First-principles data

InSc₂S (R3̄m) by DFT-r2SCAN → bulk modulus B_0 81 GPa
In₂O₃ (C2/m) by DFT-r2SCAN → computed smallest direct gap 1.569 eV; vs measured: In2O3 (cubic, Ia-3): band gap = 2.8 eV (direct)
AsOF (Cc), at 8 GPa by rVV10 → harmonic mean of the directional hole effective masses 1.262 m0
SnH₄ (I4̄3m) by HSE06+D3 (remark: doubtful: two programs disagree under rev-vdW-DF2) → conduction-band effective mass 0.95 m0
Pt₂Hf₂SSe₇ (P3m1) by rev-vdW-DF2 → calculated density 8.116 g/cm3, average distance from each atom to its closest neighbor 2.576 Å, unit-cell edge length a 3.727 Å, c lattice constant 22.65 Å, average distance from the Pt site to its 6 nearest neighbors 2.519 Å
SrCrSi4O10 (P4/ncc) by DFT-PBEsol → bulk modulus B_0 97 GPa
ZnRb₂S₂ (Ibam) by revTPSS (remark: doubtful: it includes the strain energy of another functional's geometry) → enthalpy of formation -1.08 eV/atom
LuMg₃Te₄ (Cmmm) by PET-OMat-S (machine-learned potential) → softest optical mode frequency at q = 0 (negative if unstable) 41.13 cm^-1
Mo3Se3S2Te (Cm) by GFN1-xTB (tight binding) (remark: doubtful: it relaxed to a cell whose proportions differ from the given one's by over 8%) → softest optical mode frequency at q = 0 (negative if unstable) 88.21 cm^-1
Al₆Sr₄O₁₂S (I4̄3m) by DD-RSH-CAM → computed smallest direct gap 6.130 eV
Re₂Ta₂S₆TeSe (Cm) by PET-OMAD-S (machine-learned potential) (remark: without LO-TO splitting) → highest phonon wavenumber at q = 0 (without LO–TO splitting) 407 cm^-1
Ga₆N₄PAs (P3m1) by DFT-HSE06 → computed band gap E_g 0.00 eV
Mn2CrB6 (P6/mmm) by MACE-MPA-0 (machine-learned potential) → C44 185.4 GPa, ν_H 0.184, v_L (polycrystal) 9.273 km s⁻¹, transverse elastic wave velocity in the polycrystal 5.770 km s⁻¹, Debye temperature derived from elastic moduli 975.0 K
MnCrV₂ (P4/mmm) by DFT-PBEsol → softest optical mode frequency at q = 0 (negative if unstable) 219.3 cm^-1
wurtz-kesterite SnZnLi₂S₄ by PBEsol+U → conduction-band effective mass 0.37 m0
NiPb₃N₂O (P4/mmm) by TM → density of states within about 0.2 eV of the Fermi energy 0.481 states/eV per atom, degree of spin polarisation around E_F -29.73 %, maximum local spin moment 0.547 μB